Simulation summary

Measurements on ZnS (phase not stated) find an electron mass of 0.28 m_e (at Γ). We ran DFT (PBEsol) on 8H-ZnS and found that its electron band mass is 0.17 m0.

We ran DFT (PBE) on ZnGeO2 [Cmc21] and found that its electron band mass is 0.35 m0.